At the PET-OMAD-S (machine-learned potential) level, neutral antisite boron on the aluminum sublattice (site 2 of 3) in Al3BN2P2 [P3m1] (pure-element reservoirs, 32-atom supercell) shows a formation energy of 3.1 eV.

According to r2SCAN, CuGe2As3 (010) [Imm2] (t_film = 17.7 Å) has a calculated bandgap energy of 0.0 eV.

According to PBEsol, tetragonal dichromium boride (101) (t_film = 8.1 Å) has an E_surf of 3.9 J/m².

According to HSE06, SrTl2SnCl6 [R3] has a unit-cell edge length a of 7.806 Å and a c of 19.39 Å.

According to MACE-MPA-0 (machine-learned potential), Nb5Mn [P4/mmm] has a bulk modulus K of 181 GPa.

According to r2SCAN, Au14AgAl [P4/mmm] has a unit-cell edge length a of 5.812 Å and a c of 8.222 Å.

According to r2SCAN, InVO4 [I41/a] has a calculated bandgap energy of 2.0 eV.

At the PBEsol level, ordered In0.5Al0.5P0.25Sb0.75 [P1] shows a calculated largest eigenvalue gap in the neighborhood of the Fermi level of 0.221 eV and a calculated energy gap between occupied and unoccupied states of 0.221 eV.